Formula & Case & Theory & Remark & Onset of the O K-edge absorption (where the cross-section reaches 0.25 Mb) [eV] & Centroid of the O K-edge absorption (over 528 to 548 eV) [eV] & Peak energy of the O K-edge absorption (1st of 2 peaks) [eV] & Peak energy of the O K-edge absorption (2nd of 2 peaks) [eV] \\
\hline
amorphous InGaZnO₄ with a low mass density of 4.75 g cm⁻³ & O atom (of a hydroxyl; neighbours Zn at 2.12 Å (which has 4 O), Zn at 2.13 Å (4 O), In at 2.21 Å (6 O); H at 0.996 Å; 1.0 Å from the defect) at interstitial H (charge +1; as a hydroxyl; nearest metals Zn at 2.5 Å, In at 2.6 Å, Zn at 2.6 Å, In at 2.8 Å and In at 3.0 Å), 1 eV line broadening, absolute energy scale set by the measured peak of ZnO & LAK with a full core hole on r2SCAN geometries & such values missed their lab check; a learned potential made the glass & 533.23 & 539.21 & 537.7 & 540.6 \\